DFT results

Calculations on the (0001) surface plane of Ba8V7O22 in R-3m, rhombohedral with r2SCAN meta-GGA yield a γ_surf of 0.55 J/m2.

With r2SCAN meta-GGA, we obtain for the (111) surface of Mo3Co3C in Fd-3m a γ_surf of 2.50 J/m2.